Co-for-Al substitution at the Σ5 (210)[001] symmetric tilt grain boundary in NiAl of CsCl type, solute on the roomiest Al site, 0.73 nm² of boundary per solute atom by r2SCAN (remark: not checked against measurements) => segregation energy from a substitutional site in bulk NiAl (negative if bound) -0.12 eV